| crystal | case | theory | remark | result |
|---|---|---|---|---|
| W(NH$_2$)⁺ formation from gas-phase WO(NH$_2$) (e⁻ + WO(NH$_2$) → W(NH$_2$)⁺ + O + 2e⁻) | - | B2GP-PLYP-D3(BJ)//ωB97X-D3(BJ) | not checked against measurements | thermochemical reaction threshold ΔE(0 K) 14.37 eV |
| gaseous MoCpCl | name: chloro(cyclopentadienyl)molybdenum | PBE0-D3(BJ)//ωB97X-D3(BJ) | not checked against measurements | vertical IE 6.67 eV; AIE 6.50 eV; vertical electron affinity 0.68 eV; adiabatic electron affinity (EA_a) 0.74 eV; negative-ion vertical detachment energy 0.73 eV |
| gas-phase dissociation SH(OEt) → S(OEt) + H | - | CCSD(T)//ωB97X-D3(BJ) | not checked against measurements | bond strength (BDE, 0 K) 3.26 eV |
| GaN (wurtzite), Gd content 8.33% of cation sites | (0001) film at 0% biaxial strain, one quasi-random Ga44Gd4N48 cell, single domain | r²SCAN+rVV10 | not checked against measurements | C$_{11}$ 319 GPa; C$_{12}$ 135 GPa; C$_{13}$ 109 GPa; C$_{33}$ 336 GPa; C$_{44}$ 85 GPa |
| SiO$_2$ on (1$\bar{1}$00) 4H-SiC | Si atom (bonded to 1 O at 1.66 Å and 3 C at 1.78 to 1.94 Å; 1.8 Å from the defect's centre; 0.1 Å into the 4H-SiC from the interface) at a C dangling bond (backed by three Si) (charge -1; 0.2 Å into the 4H-SiC from the interface) in a stack | HSE06 ΔSCF | atoms' shifts narrowly missed their lab check; one small model of the interface; the frozen core made Si's shifts 12% too large in test molecules | Si 2p core-level shift relative to the mean binding energy inside defect-free 4H-SiC -0.39 eV |
| diffusion of the Ni vacancy along the Σ9 (221)[1-10] symmetric tilt grain boundary in CsCl-type NiAl | - | RPBE | not checked against measurements | migration activation energy E$_a$,m parallel to [1$\bar{1}$0] 1.54 eV; migration activation energy E$_a$,m parallel to [11$\bar{4}$] 1.78 eV; migration barrier along the easiest direction, referenced to bulk -0.84 eV; migration barrier in the easiest direction minus the bulk's, plus the segregation energy -0.97 eV |
| (2×1) Si(001) at zero adsorbate coverage | reaction AsH2C(CH3)3(g) → AsHC(CH3)3* + H* (dissociative adsorption) at facing atoms of two dimer rows (bare Si and bare Si), 2.36 nm² cell | r²SCAN+rVV10 | - | ZPE correction to the pre-reaction adsorption energy 0.03 eV |
| OH-terminated wz-CoO(0001), 5.7 bridge-bonded OH per nm², a model for cobalt's native oxide | reaction OH* + EtOH → OEt* + H2O (EtOH = ethanol), 1.40 nm² cell | HSE06-D3(BJ)//r²SCAN+rVV10 | not checked against measurements | reaction energy from the separated reactants to the adsorbed products -1.28 eV; ΔE$_{rxn}$ (separated reactants → separated products) 0.47 eV; ΔE$_r$ for non-interacting reactants going to non-interacting products, with the surface annealed -0.12 eV; product desorption energy 1.74 eV |
| F_Co defect 3.0 Å beneath the Co/Si-terminated (100) surface of CoSi | F relaxes off the site | rev-vdW-DF2 | - | F height above the topmost atoms of the clean surface -2.62 angstrom; F offset from the lattice site 0.93 angstrom; distance from the fluorine atom to its nearest silicon neighbor 1.79 angstrom; distance from the fluorine atom to its nearest cobalt neighbor 2.18 angstrom; QTAIM charge of F -0.91 e; largest shift in a host atom's position 0.54 angstrom |
| gaseous RhOCl2 | name: dichlorooxorhodium | CCSD(T)//ωB97X-D3(BJ) | not checked against measurements; a ground state's spin is unsure | AIE 10.42 eV |
| loss of one H atom from adsorbed BH$_2$Cl to the Cu(111) surface, leaving BHCl* and H* | - | harmonic transition-state theory on r²SCAN+rVV10//rev-vdW-DF2 | the same calculation in rev-vdW-DF2 missed its lab check on barriers | log₁₀ of the forward rate constant k$_f$ (s⁻¹) at 200 °C 7.8; log₁₀ of the forward rate constant k$_f$ (s⁻¹) at 300 °C 8.8; log₁₀ of the forward rate constant k$_f$ (s⁻¹) at 400 °C 9.5; log10 of the reverse rate constant in s⁻¹ at 300 °C, per site at unit coverages 10.6; log10 of the reaction probability per gas-surface collision at 300 °C 0.0 |
| amorphous phase of In-Ga-Zn-O with 2:3:1 cation stoichiometry | In atom (bonded to 5 O; to 6 O without the defect; 2.53 Å from the defect) at an O vacancy (charge 0; the missing O was bonded to 2 In, 1 Ga and 1 Zn; nearest metals Ga at 1.6 Å, In at 1.7 Å, Zn at 2.1 Å, In at 2.5 Å and In at 3.5 Å) | HSE06 on r²SCAN geometries | such values missed their lab check, which had only other elements; a learned potential made the glass | indium-115 quadrupolar coupling C_Q -341 MHz |
| Hf$_{0.5}$Zr$_{0.5}$O$_2$:Ca (Pca2₁, 6.25% cation-site substitution, 3.12% of O sites vacant for charge balance) | (111) film at 0% biaxial strain, one quasi-random Hf15Zr15Ca2O62 cell | DFT (LDA) | not checked against measurements | a 5.196 angstrom; b-axis lattice constant 5.005 angstrom; unit-cell dimension along the c axis 5.059 angstrom |
| gas-phase reaction Sn(NiPr2)4 → SnH(NiPr2)3 + iPrN=CMe2 | - | transition-state theory on r²SCAN-D4//PBE0-D3(BJ) | not checked against measurements | log10 k∞ (s⁻¹) at 200 °C -11.0; log10 k∞ (s⁻¹) at 300 °C -6.7; log10 k∞ (s⁻¹) at 400 °C -3.7 |
| amorphous In-Ga-Zn oxide (In:Ga:Zn = 3:1:2) | Zn atom (bonded to 4 O; 3.54 Å from the defect) at an O vacancy holding one H (charge +1; as H on metal; the missing O was bonded to 2 In, 1 Ga and 1 Zn; nearest metals Zn at 2.0 Å, In at 2.1 Å, Ga at 2.3 Å, In at 2.5 Å and Zn at 3.2 Å) | HSE06 on r²SCAN geometries | such values missed their lab check; a learned potential made the glass | ⁶⁷Zn quadrupolar coupling constant C_Q 25.0 MHz |
| the reaction BBr2* → BBr* + Br* on Mo(110) | - | harmonic transition-state theory on optB88-vdW//rev-vdW-DF2 | the same calculation in rev-vdW-DF2 missed its lab check on barriers; no saddle, as the path falls straight to the products; a reactant or product has no intact minimum | log10 of the reverse rate constant in s⁻¹ at 300 °C, per site at unit coverages 2.9 |